crystal & system & method & remark & defect charge transition energy (+1/-1) above the valence band edge of orthorhombic Hf$_{0.5}$Zr$_{0.5}$O$_{2}$ [eV] \\
\hline
hydrogen at an interstitial site near the junction of orthorhombic-phase Hf$_{0.5}$Zr$_{0.5}$O$_{2}$(100) and amorphous Al$_{2}$O$_{3}$ & 0.2 Å into the orthorhombic Hf0.5Zr0.5O2 from interface 2, bonded to 1 O at charge +1, bonded to 1 Al at charge -1 & HISS & one site in one model; its depth differs with its charge; the same calculation in HSE06 missed its lab check & 4.44 \\